Simulation summary

gas-phase reaction SiH2F2 → SiH2F + F by a collision-limit estimate on ωB97M(2)//PBE0-D3(BJ) (remark: not checked against measurements) -> log10 of an upper bound on the high-pressure rate constant in s⁻¹ (200 °C) -55.3, log10 of an upper bound on the high-pressure rate constant in s⁻¹ (300 °C) -42.5, log10 of an upper bound on the high-pressure rate constant in s⁻¹ (400 °C) -33.6
bilayer of α-In2Se3-type In2S3 (fourfold side down) on α-In2Se3-type In2S3 (fourfold side up) midway between AcBbA BcCaB and AcBbA CaAbC stacking, stacking listed bottom to top, anions in uppercase, under an out-of-plane electric field D/ε0, positive pointing up, fixed atomic positions by rev-vdW-DF2 (remark: not checked against measurements) -> energy relative to AcBbA BcCaB stacking at -2 V/nm 19.91 meV per unit cell, energy relative to AcBbA BcCaB stacking at -1 V/nm 20.02 meV per unit cell, energy relative to AcBbA BcCaB stacking at -0.4 V/nm 20.08 meV per unit cell, energy relative to AcBbA BcCaB stacking at 0 V/nm 20.11 meV per unit cell, energy relative to AcBbA BcCaB stacking at 0.4 V/nm 20.14 meV per unit cell, energy relative to AcBbA BcCaB stacking at 1 V/nm 20.18 meV per unit cell
gas-phase reaction TiF3 → TiF2 + F by PBE0-D3(BJ) -> bond dissociation enthalpy at 298 K 601.4 kJ/mol, reaction entropy at 298 K and 1 bar 137 J/(mol K)
glassy In2O3, In atom (with a share of the trapped electrons; neighbours O at 2.07, 2.18, 2.21 and 2.30 Å; nearest metal In at 2.97 Å; 4.66 Å from the defect) at interstitial H (charge -1; as a hydroxyl; nearest metals In at 2.4 Å, In at 2.5 Å, In at 2.6 Å, In at 2.8 Å and In at 3.1 Å) by LAK on r2SCAN geometries (remark: such values missed their lab check, which had only other elements; a learned potential made the glass; the structure isn't a minimum in HSE06; metals trap two of the electrons, and in HSE06 such forms are almost never as stable as charge +1; includes a lasting rearrangement of the glass) -> quadrupole coupling C_Q of ¹¹⁵In 364 MHz, field-gradient asymmetry η 0.62
(101) surface of α-cristobalite SiO2 with a single-silanol density of 4.9 nm⁻², O atom (in Cl2MoO; bonded to Mo) of the adsorbed product of the step O-MoOCl3* + H → O-MoOCl2* + HCl (earlier: MoOCl4 binds at O-H and loses Cl as HCl), adsorbed at an areal density of 0.61/nm² by PBEsol ΔSCF on r2SCAN+rVV10 geometries (remark: not checked against measurements; the product may have lower forms) -> core-level O 1s binding-energy shift (relative to O bonded to Mo in gaseous MoOCl4) -1.72 eV
amorphous InGaZnO4 quenched at 3 K/ps, Ga atom (bonded to 5 O; 3.24 Å from the defect) at interstitial H (charge -1; as a hydroxyl; nearest metals Ga at 2.4 Å, Ga at 2.4 Å, Zn at 2.5 Å, In at 3.1 Å and In at 3.2 Å) by r²SCAN (remark: not checked against measurements; a learned potential made the glass; metals trap two of the electrons, and in HSE06 such forms are almost never as stable as charge +1; includes a lasting rearrangement of the glass; without the cell's charged background, about 0.2 eV higher per unit of positive charge; with the core hole its sign may differ) -> initial-state Ga 1s binding-energy shift (relative to its element's mean in the defect-free film) 0.28 eV, initial-state Ga 1s binding-energy shift (relative to the same atom without the defect) -0.12 eV
aqueous [Co(C2H4NO2)(H2O)4]⁺ ion, octahedral, quartet, ligand bound by 1 amine N and 1 carboxyl O; ligand, in any protonation state: glycinate by ωB97M-V/SMD//B3LYP-D4 with 12 explicit outer waters -> total intrinsic atomic orbital charge on the outer waters 0.24 e
GaN:Lu (8.33 cat%), layered hexagonal structure with the layers fixed flat, fully relaxed, single Ga44Lu4N48 SQS by r²SCAN (remark: not checked against measurements) -> energy relative to the wurtzite phase 422.8 meV per formula unit
AlIr (Pm-3m), freestanding 2.96-nm-thick (110)-oriented thin film, 14 monolayers, 300 K, transport along [001] by r²SCAN (remark: not checked against measurements) -> ballistic conductance per width 15.9 G₀/nm, ballistic conductance per cross-sectional area 0.415 ×10¹⁵ S/m², ratio to the bulk's ballistic conductance per area 1.29, ratio to the bulk's conductivity (at the same constant relaxation time) 1.05
gaseous SiMe3Et, name: ethyltrimethylsilane by CCSD(T)//ωB97X-D3(BJ) (remark: not checked against measurements) -> vertical ionization energy 10.06 eV, adiabatic ionization energy 8.93 eV
OH/NiSi2(111) (Si-terminated) by rev-vdW-DF2 -> shortest bond from adsorbate O to surface Si 1.66 Å, O-H bond length within the adsorbate 0.97 Å
gas-phase dissociative electron attachment e⁻ + GaMe(OH) → GaMe + OH⁻ by r2SCAN-D4//ωB97X-D3(BJ) (remark: not checked against measurements) -> thermochemical threshold energy at 0 K 1.44 eV